Computed values

With HSE06, we obtain for an extra carbon atom in an interstitial position near the SiO2/SiC(1-100) boundary (4H polytype) (in amorphous SiO2, 5.7 Å from interface 1, coordinated by 1 O and 1 Si in charge state +2 and by 1 O and 2 Si in charge state -2) (remark: one site in one model; a metastable level; includes a wider rearrangement of the stack; its depth differs with its charge; this method missed its lab check) a +2/+1 CTL referenced to the 4H-SiC VBM of 0.45 eV, an E_C − ε(+2/+1) of 4H-SiC of 2.69 eV, a thermodynamic transition level ε(+2/+1) relative to the valence band maximum of amorphous SiO2 of 2.75 eV and a conduction band minimum of amorphous SiO2 minus the (+2/+1) charge transition level of 4.73 eV.